Calculated properties

intermetallic WPd12Sn3 (No. 123) by r2SCAN meta-GGA => nearest neighbours (Pd–Pd) 2.73 Å, nearest neighbours (W–Pd) 2.73 Å, nearest neighbours (Pd–Sn) 2.78 Å
intermetallic Hf3CrNi12 (No. 123) by r2SCAN meta-GGA => nearest neighbours (Cr–Ni) 2.50 Å, nearest neighbours (Ni–Ni) 2.50 Å, nearest neighbours (Hf–Ni) 2.59 Å
manganese indium iodide MnIn2I8 (No. 12) by r2SCAN+U+rVV10 => nearest neighbours (In–I) 2.68 Å, nearest neighbours (Mn–I) 2.91 Å
TiCu4 (Pnma) by r2SCAN meta-GGA => nearest neighbours (Cu–Cu) 2.47 Å, nearest neighbours (Ti–Cu) 2.55 Å
Nb6SI9 (No. 2) by r2SCAN+rVV10 => nearest neighbours (Nb–S) 2.44 Å, nearest neighbours (Nb–I) 2.83 Å
V3SBr6Cl (No. 8) by r2SCAN+U+rVV10 => nearest neighbours (V–S) 2.34 Å, nearest neighbours (V–Br) 2.52 Å, nearest neighbours (V–Cl) 2.54 Å
Mg2YGeN (No. 123) by r2SCAN meta-GGA => nearest neighbours (Mg–N) 2.13 Å, nearest neighbours (Y–N) 2.36 Å, nearest neighbours (Y–Ge) 3.01 Å
intermetallic Ba5Pt2Ag (No. 140) by r2SCAN meta-GGA => nearest neighbours (Pt–Pt) 3.14 Å, nearest neighbours (Ba–Pt) 3.24 Å, nearest neighbours (Ba–Ag) 3.71 Å
Ba2GaAsTe5 (Pnma) by r2SCAN+rVV10 => nearest neighbours (Ga–Te) 2.58 Å, nearest neighbours (As–Te) 2.62 Å, nearest neighbours (Ba–Te) 3.56 Å
Mn2VO5 (C2/c) by r2SCAN+U => nearest neighbours (V–O) 1.69 Å, nearest neighbours (Mn–O) 1.95 Å
europium magnesium silicide Eu3Mg5Si5 (No. 62) by r2SCAN meta-GGA => nearest neighbours (Si–Si) 2.38 Å, nearest neighbours (Mg–Si) 2.66 Å, nearest neighbours (Eu–Si) 3.10 Å
ordered Sr0.5Ca0.5LaSe2 (No. 10) by r2SCAN+rVV10 => nearest neighbours (Ca–Se) 2.99 Å, nearest neighbours (La–Se) 3.03 Å, nearest neighbours (Sr–Se) 3.04 Å
calcium gallium germanide Ca4Ga3Ge (No. 25) by r2SCAN meta-GGA => nearest neighbours (Ga–Ga) 2.53 Å, nearest neighbours (Ga–Ge) 2.61 Å, nearest neighbours (Ca–Ga) 3.16 Å, nearest neighbours (Ca–Ge) 3.16 Å
intermetallic BaMg2InSn (No. 129) by r2SCAN meta-GGA => nearest neighbours (Mg–Sn) 2.86 Å, nearest neighbours (Mg–In) 2.97 Å, nearest neighbours (Ba–Sn) 3.68 Å
K2ThI6 (P-31m) by r2SCAN+rVV10 => nearest neighbours (Th–I) 3.08 Å, nearest neighbours (K–I) 3.47 Å
niobium zinc carbide Nb4ZnC2 (No. 63) by r2SCAN meta-GGA => nearest neighbours (Nb–C) 2.17 Å, nearest neighbours (Nb–Zn) 2.59 Å